compound & space group & case & functional & result \\
\hline
LaIrSi2 & Cmcm & - & DFT-PBEsol & DOS near EF (about ±0.2 eV) 0.550 states/eV per atom; isotropic shear modulus μ (Hill approximation) 53.90 GPa; modulus of elasticity (Hill average) 142.5 GPa; νH 0.322; aggregate compressional wave velocity VP 4.921 km/s; shear sound speed (polycrystalline) 2.524 km/s \\
Ti6MoFe & I4/mmm & +2.25% uniaxial strain parallel to [001] & DFT (LDA) & DOS near EF (about ±0.2 eV) 1.437 states/eV per atom \\